First-principles data

According to revPBE, Ta2Zr2C3Si [#160] (remark: doubtful: it includes the strain energy of another functional's geometry) has an E_form of -0.7 eV/atom.
At the DFT (LDA) level, BaZrAl8 [#12] (remark: doubtful: it includes the strain energy of another functional's geometry) shows an E_form of -0.1 eV/atom.